[PBE] Cu2InScO4 in P-3m1, -0.75% biaxial strain in the (11-20) plane (remark: doubtful): hole effective mass mh* harmonically averaged over directions = 2.430 m_0
[rev-vdW-DF2] Sn2ZrS5Se in P3m1, on the lattice of Sn2PtS5Se: hole effective mass mh* harmonically averaged over directions = 0.689 m_0
[GFN1-xTB (tight binding)] GeC in P63/mmc (remark: doubtful: it relaxed to a cell whose proportions differ from the given one's by over 8%): hole effective mass mh* harmonically averaged over directions = 0.710 m_0
[PBEsol] rhombohedral Na₂Ti₃Cl₈ in R3m: hole effective mass mh* harmonically averaged over directions = 4.328 m_0
[PBEsol] cubic TiSi₃Ge₄ in P4̄3m (remark: doubtful: the gap is so narrow that the bands may be inverted): hole effective mass mh* harmonically averaged over directions = 3.132 m_0
[r2SCAN] monoclinic Zn₂GeSiN₄ in P2₁, +4.5% shear strain between [001] and [010]: hole effective mass mh* harmonically averaged over directions = 0.754 m_0, strain energy per atom = 7.295 meV/atom, shearing stress = 4.785 GPa
[PBE+D3] tetragonal Cu₂AlGaS₄ in I4̄, -3% biaxial strain in the (001) plane: hole effective mass mh* harmonically averaged over directions = 0.508 m_0
[PBEsol] monoclinic Cd₃S₂Se in Cm, -1.5% biaxial strain in the (100) plane: hole effective mass mh* harmonically averaged over directions = 0.260 m_0, strain energy per atom = 2.753 meV/atom, mean in-plane stress (negative in compression) = -1.011 GPa
[PBEsol] rhombohedral Li₂GeMoO₆ in R3̄, at 6 GPa: hole effective mass mh* harmonically averaged over directions = 1.816 m_0
[PBEsol] tetragonal WTeO₆ in P4mm (remark: doubtful): hole effective mass mh* harmonically averaged over directions = 1.440 m_0
[LDA] hexagonal CdMgPF in P6̄m2: hole effective mass mh* harmonically averaged over directions = 0.662 m_0
[WC] cubic Mg₃ZnO₄ in Pm3̄m (remark: doubtful): hole effective mass mh* harmonically averaged over directions = 0.953 m_0
[PBE] monoclinic MgZnSiO₄ in C2/m, -3% uniaxial strain along [010] (remark: doubtful): hole effective mass mh* harmonically averaged over directions = 2.941 m_0
[WC] orthorhombic HfZr₃O₈ in Pmmm, at 9 GPa (remark: doubtful): hole effective mass mh* harmonically averaged over directions = 0.704 m_0
[PBEsol] beta-zinc pyrovanadate, -1.2% uniaxial strain along [100] (remark: doubtful): hole effective mass mh* harmonically averaged over directions = 2.548 m_0
[r2SCAN+D3(BJ)] chalcopyrite magnesium germanium diarsenide, on the lattice of MgSiAs2: hole effective mass mh* harmonically averaged over directions = 0.214 m_0, GH = 27.68 GPa, aggregate Young's modulus Y (VRH) = 74.21 GPa, stiffness matrix element C11 = 115.0 GPa, stiffness matrix element C12 = 61.40 GPa